Simulation summary

[optB88-vdW//r²SCAN+rVV10] Ru(0001) (clean surface), bis(ethylcyclopentadienyl)ruthenium adsorbed on a full inhibitor layer of hexamethyldisilazane (bound by SiMe3(NHSiMe3) → Si2C6H18N* + ½ H2; 1.9 per nm²), 1.57 nm² surface unit cell (remark: not checked against measurements): molecular adsorption energy (negative if bound) = -0.92 eV
[harmonic transition-state theory on optB88-vdW//rev-vdW-DF2] surface decomposition of CH2OH* to HCHO* + H* on the Si termination of TaSi2(10-12) (remark: the same calculation in rev-vdW-DF2 missed its lab check on barriers; the surface itself rearranges): log10 of the backward rate constant in s⁻¹ (300 °C, per site at unit coverages) = 1.0
[RPBE-D3//r²SCAN+rVV10] SiCl4 adsorbed on bare NiO(100), coverage 0.73 per nm², intact (remark: not checked against measurements; no Hubbard U): adsorption energy (negative if bound) = -1.36 eV
[rev-vdW-DF2] the reaction MoNF4* → MoF4* + N* on Mo/N-terminated β-Mo2N(001) (remark: this method puts whole depositions too far uphill): reaction energy (each species adsorbed separately) = -0.37 eV
[HSE06 hybrid DFT] nitrogen vacancy near the Si3N4/Si(111) interface, 2.9 Å deep in the a-Si3N4 layer measured from interface 2, bonded to 3 Si (remark: one site in one model; one charge is only metastable; includes a wider rearrangement of the stack; this method missed its lab check; includes rebonding): mass-weighted displacement ΔQ between the charge states (0/-1) = 15.4 amu^½ Å
[r2SCAN meta-GGA] Si (elemental silicon), Tc_{i}, M_tot = 1 μ_B at q = 0, M_tot = 2 μ_B at q = -1 (remark: such barriers missed their lab check, and real ones can be far lower): classical capture barrier from the configuration-coordinate curves (electron capture at charge 0) = 0.22 eV, Marcus capture barrier (electron capture at charge 0) = 0.19 eV
[ωB97M-V without VV10//ωB97X-D3(BJ)] gaseous SiH3(dmae), name: (2-dimethylaminoethoxy)silane (remark: not checked against measurements): mean static electronic polarizability = 13.6 Å³
[r²SCAN+rVV10] monoclinic (P21/c) Hf0.5Zr0.5O2 with Al on 12.5% of the cation sites, Ge on 6.25% of the cation sites and compensating vacancies on 3.12% of the O sites, stress-free, one quasi-random Hf13Zr13Al4Ge2O62 cell: density = 7.300 g/cm³, effective polar phonon frequency = 329 cm-1
[ωB97M-V//PBE0-D3(BJ)] the gas-phase reaction ZrCp(NMe2)3 + H2O → ZrCp(NMe2)2(OH) + HNMe2 (remark: not checked against measurements; the reactants first form a complex; the barrier from the reactants' complex may be much higher): activation enthalpy at 298 K (one step, from separated reactants) = -11.6 kJ/mol, Gibbs energy of activation at 298 K and 1 bar (one step, from separated reactants) = 41 kJ/mol, Gibbs energy of activation at 500 K and 1 bar (one step, from separated reactants) = 75 kJ/mol, Gibbs energy of activation at 700 K and 1 bar (one step, from separated reactants) = 109 kJ/mol
[r2SCAN meta-GGA] monoclinic hafnium dioxide, (V_{O}–Nb_{Hf}) defect complex, on O bonded to 4 Hf at 2.20 Å on average, magnetization 2 μB per cell at charge -1 and 1 μB per cell at charge -2 (remark: the host also self-traps holes; such energies were too low in their lab check): vertical emission energy if radiative (hole capture at charge -2) = 3.75 eV
[ωB97X-D3(BJ)] saddle point for gas-phase formation of BBr2SiBrCl2 from BBr3 and SiCl2 by insertion, singlet-state reaction: magnitude of the imaginary frequency = 115 cm-1, total Hirshfeld charge on the first reactant's atoms = 0.05 e
[HSE06 (relaxed in HSE06)] single F-for-O substitution in an amorphous oxide with cation composition In:Ga:Zn = 1:3:6, at an O site originally bonded to In at 2.12 Å, Zn at 2.15 Å, In at 2.29 Å, In at 2.41 Å, Fermi level at the conduction band minimum, against ½F2 and ½O2 (remark: a learned potential made the glass; not checked against measurements; one site in one model): formation energy (charge +1) = -1.13 eV, formation energy (charge -1) = -0.58 eV
[PBEsol ΔSCF on r²SCAN geometries] amorphous Al2O3 capacitor with TaN(001) electrodes and 4.8 excess O atoms per nm², Al atom (bonded to 5 O at 1.80 to 2.06 Å and 1 N at 1.99 Å; 2.1 Å into the amorphous Al2O3 from the electrode's outer plane) in a stack (remark: atoms' shifts narrowly missed their lab check; one small model of the interface; the stack has a lower, rebuilt form; the shift's zero is unsure by a few tenths of an eV; the frozen core made Al's shifts 12% off in test molecules): core-level Al 2p binding-energy shift (relative to the mean line 3 to 5.5 Å from the metal in the amorphous Al2O3) = -0.39 eV, initial-state part of the Al 2p shift (relative to the mean line 3 to 5.5 Å from the metal in the amorphous Al2O3) = 0.09 eV, final-state (screening) part of the Al 2p shift (relative to the mean line 3 to 5.5 Å from the metal in the amorphous Al2O3) = -0.48 eV
[harmonic transition-state theory on RPBE//rev-vdW-DF2] Ni(CH2CHCH2)2(a) → Ni(CH2CHCH2)(a) + CH2CHCH2(a), NiAl(110), Al/Ni termination (remark: the reactant is unbound in this method, so this means little): log10 of the forward rate constant in s⁻¹ (200 °C) = 13.0, log10 of the forward rate constant in s⁻¹ (300 °C) = 13.1, log10 of the forward rate constant in s⁻¹ (400 °C) = 13.1
[LC-ωPBE-D3(BJ)/SMD//B3LYP-D4 with no outer waters] aqueous conversion of [Cu(C2H7O7P2)(H2O)4]⁺ (octahedral, doublet, ligand bound by 1 alcohol OH and 1 phosphoryl O, protonated at coordinated alcohol O and phosphoryl O ×3) to [Cu(C2H7O7P2)(H2O)4]⁺ (square pyramidal, doublet, ligand bound by 1 phosphoryl O, protonated at alcohol O and phosphoryl O ×3), ligand, in any protonation state: 1-hydroxyethane-1,1-diphosphonate (remark: not checked against measurements): standard Gibbs energy change at 25 °C = 10.2 kJ/mol
[DD-PBE0] N on O's site in amorphous InGaZnO4, at an O site originally bonded to Ga at 1.83 Å, Zn at 1.93 Å, Zn at 1.96 Å (remark: a learned potential made the glass; not checked against measurements, and a related check on crystals missed; one site in one model; includes a lasting rearrangement of the glass): transition level below conduction band (+1/-1) = 1.47 eV, transition level above valence band (+1/-1) = 2.06 eV